First-principles data

r2SCAN and r2SCAN+rVV10 predicts that MgHg2S3 (space group Imm2) has a wavenumber of the highest-lying longitudinal polar phonon of 376 cm^-1.
r2SCAN+U and HSE06 gives AlVAsO₆ (space group P4₂nm, No. 102) a wavenumber of the highest-lying longitudinal polar phonon of 862 cm^-1.
DFT-r2SCAN predicts that Tb₅O₄(SeO₃)₂Cl₃ (space group C2/m, No. 12) has a wavenumber of the highest-lying longitudinal polar phonon of 946 cm^-1.
r2SCAN and r2SCAN+rVV10 predicts that ordered CuIn₀.₅Ga₀.₅Te₂ (space group I4̄2m, No. 121) has a wavenumber of the highest-lying longitudinal polar phonon of 225 cm^-1.
DFT-r2SCAN predicts that Cs₂KAl₃F₁₂ (space group R3̄m, No. 166) has a wavenumber of the highest-lying longitudinal polar phonon of 788 cm^-1.
r2SCAN and r2SCAN+rVV10 gives K₆CdTe₄ (space group P6₃mc, No. 186) a wavenumber of the highest-lying longitudinal polar phonon of 166 cm^-1.
DFT-r2SCAN predicts that Lu3AlO6 (space group Cmc21) has a wavenumber of the highest-lying longitudinal polar phonon of 808 cm^-1.
DFT-r2SCAN gives calcium pyroniobate (space group Cmc2₁, No. 36) a wavenumber of the highest-lying longitudinal polar phonon of 900 cm^-1.
DFT-r2SCAN predicts that ordered ZnW₀.₅Mo₀.₅N₂ (space group P6̄m2, No. 187) has a wavenumber of the highest-lying longitudinal polar phonon of 737 cm^-1.
r2SCAN and HSE06 gives potassium lead hexanitrocuprate(II) (space group Fmmm, No. 69) a wavenumber of the highest-lying longitudinal polar phonon of 1396 cm^-1.
r2SCAN+U and HSE06 gives CuCrF6 (space group R-3) a wavenumber of the highest-lying longitudinal polar phonon of 604 cm^-1.
DFT-r2SCAN predicts that PrBi2O4Br (space group P4/mmm) has a wavenumber of the highest-lying longitudinal polar phonon of 521 cm^-1.
r2SCAN and r2SCAN+rVV10 predicts that InAl2Sb3 (space group Cc) has a wavenumber of the highest-lying longitudinal polar phonon of 325 cm^-1.
r2SCAN and r2SCAN+rVV10 gives AgBiO2 (space group P21/m) a wavenumber of the highest-lying longitudinal polar phonon of 627 cm^-1.
DFT-r2SCAN gives Ta2Ir2InSb (space group I-42d) a wavenumber of the highest-lying longitudinal polar phonon of 228 cm^-1.
r2SCAN+U+rVV10 and HSE06 gives CdCl2-type nickel iodide a wavenumber of the highest-lying longitudinal polar phonon of 189 cm^-1.
DFT-r2SCAN predicts that double perovskite calcium orthotellurate has a wavenumber of the highest-lying longitudinal polar phonon of 747 cm^-1.
DFT-r2SCAN gives Na2GeS3 (space group P21/c) a wavenumber of the highest-lying longitudinal polar phonon of 453 cm^-1.
DFT-r2SCAN predicts that CuNbO₃ (space group P2₁/c, No. 14) has a wavenumber of the highest-lying longitudinal polar phonon of 776 cm^-1.
r2SCAN+U and HSE06 gives Sr7Mn4O12 (space group P21/c) a wavenumber of the highest-lying longitudinal polar phonon of 702 cm^-1.
DFT-r2SCAN gives Ge(PO₄)F (space group Pnma, No. 62) a wavenumber of the highest-lying longitudinal polar phonon of 1224 cm^-1.
r2SCAN and r2SCAN+rVV10 predicts that CdInPS (space group R3m) has a wavenumber of the highest-lying longitudinal polar phonon of 348 cm^-1.
r2SCAN+U and PBEsol+U gives Bi₂CoMnO₆ (space group C2/c, No. 15) a wavenumber of the highest-lying longitudinal polar phonon of 626 cm^-1.
DFT-r2SCAN predicts that barium tellurite (space group P2₁/m, No. 11) has a wavenumber of the highest-lying longitudinal polar phonon of 763 cm^-1.
DFT-r2SCAN predicts that Nd₅As₂O₁₀Cl (space group C2/m, No. 12) has a wavenumber of the highest-lying longitudinal polar phonon of 767 cm^-1.
DFT-r2SCAN predicts that Mg₄Nb₂O₉ (space group P3̄c1, No. 165) has a wavenumber of the highest-lying longitudinal polar phonon of 809 cm^-1.
DFT-r2SCAN gives LuMoO₄Br (space group P1̄, No. 2) a wavenumber of the highest-lying longitudinal polar phonon of 981 cm^-1.
DFT-r2SCAN predicts that ordered MgSe₀.₇₅S₀.₂₅ (space group Pm3̄m, No. 221) has a wavenumber of the highest-lying longitudinal polar phonon of 338 cm^-1.
DFT-r2SCAN predicts that Ag₂VO₂(AsO₄) (space group P1̄, No. 2) has a wavenumber of the highest-lying longitudinal polar phonon of 967 cm^-1.
r2SCAN+U and HSE06 predicts that Ca₂MnO₃ (space group P3̄m1, No. 164) has a wavenumber of the highest-lying longitudinal polar phonon of 583 cm^-1.
r2SCAN+rVV10 and HSE06 predicts that rock-salt manganese telluride has a wavenumber of the highest-lying longitudinal polar phonon of 190 cm^-1.
r2SCAN and r2SCAN+rVV10 predicts that antifluorite sodium selenide has a wavenumber of the highest-lying longitudinal polar phonon of 225 cm^-1.